Simulation summary

PBEsol (partly with r2SCAN force constants) + T-matrix and Boltzmann transport run on zinc(II) oxide, platinum incorporated on the zinc sublattice, neutral charge state, 2 unpaired e⁻, Pt relaxed off the lattice site, 1e20 cm⁻³ (remark: the same calculation in r2SCAN missed its lab check; leaves out scattering by the defect's spin or reorientation; sensitive to a small gap between the defect's levels) finished: average phonon-defect relaxation rate 1/τ at 1.5 THz, force-constant change only = 84 ns⁻¹, average phonon-defect relaxation rate 1/τ at 2 THz, force-constant change only = 33 ns⁻¹, average phonon-defect relaxation rate 1/τ at 3 THz, force-constant change only = 45 ns⁻¹, average phonon-defect relaxation rate 1/τ at 4 THz, force-constant change only = 54 ns⁻¹
PBEsol (partly with r2SCAN force constants) + T-matrix and Boltzmann transport run on 3C-silicon carbide (F-43m), tin incorporated on the carbon sublattice, defect charge +2, spin moment 2 μB, concentration 1·10²⁰ cm⁻³, neglecting scattering by free electrons and holes (remark: the same calculation in r2SCAN missed its lab check on dopants that give free carriers; the defect's scattering is probably a little low; leaves out scattering by the defect's spin or reorientation; rough, as its electronic state depends on the k-points) finished: average phonon-defect relaxation rate 1/τ at 2 THz, force-constant change only = 0.66 ns⁻¹, average phonon-defect relaxation rate 1/τ at 3 THz, force-constant change only = 4.0 ns⁻¹, average phonon-defect relaxation rate 1/τ at 4 THz, force-constant change only = 18 ns⁻¹, average phonon-defect relaxation rate 1/τ at 6 THz, force-constant change only = 300 ns⁻¹, average phonon-defect relaxation rate 1/τ at 8 THz, force-constant change only = 220 ns⁻¹, average phonon-defect relaxation rate 1/τ at 12 THz, force-constant change only = 130 ns⁻¹
HSE06 (partly with r2SCAN force constants) + T-matrix and Boltzmann transport run on ZnInGaO4 (R3m), Mn on Ga's site, ordered model, neutral, 4 unpaired electrons, 1e20 defects/cm³ (remark: the same calculation in r2SCAN missed its lab check; leaves out scattering by the defect's spin or reorientation; the real, disordered material conducts heat much less well) finished: average phonon-defect relaxation rate 1/τ at 0.5 THz, force-constant change only = 0.0023 ns⁻¹, average phonon-defect relaxation rate 1/τ at 1 THz, force-constant change only = 0.032 ns⁻¹, average phonon-defect relaxation rate 1/τ at 1.5 THz, force-constant change only = 0.16 ns⁻¹, average phonon-defect relaxation rate 1/τ at 2 THz, force-constant change only = 0.59 ns⁻¹, average phonon-defect relaxation rate 1/τ at 3 THz, force-constant change only = 14 ns⁻¹, average phonon-defect relaxation rate 1/τ at 4 THz, force-constant change only = 10 ns⁻¹